Calculated properties

- Al4GeO8 (No. 12), (001) slab, 15.2-Å-thick slab: MACE-MPA-0 (machine-learned potential) surface energy 1.26 J/m²
- InN2Sc (No. 2), neutral vacancy on the N sublattice (next to 4 In and 2 Sc), pure-element reservoirs, 24-atom supercell: DFT-r2SCAN formation energy 2.42 eV
- Al2InO6Sc (No. 146), neutral In on the Al site (site 2 of 2), pure-element reservoirs, 40-atom supercell: DFT-PBEsol (remark: doubtful) formation energy 4.68 eV
- NbVN2 (Pmma), neutral N vacancy (next to 2 Nb and 4 V), 32-atom cell, from the pure elements: DFT-PBEsol (remark: doubtful: it includes the strain energy of another functional's geometry) formation energy 3.26 eV
- Na2CrO4 (Cmcm): DFT-HSE06 (remark: doubtful) computed widest gap near the Fermi level 4.277 eV, computed gap between filled and empty levels 4.277 eV
- Bi2Sb2Se3Te3 (No. 8): DFT-PBE (remark: doubtful) hole mass (harmonic mean over directions) 0.439 m_e
- Hf2SnSiO8 (I-4m2), Zr substituting for Hf (4-fold site), 1 in 4: PBE0@PBE computed widest gap near the Fermi level 6.117 eV, computed gap between filled and empty levels 6.117 eV
- CdMgTe2 (No. 156), (11-20) slab, 9.1-Å-thick slab: HSE06@PBE computed smallest direct gap 2.817 eV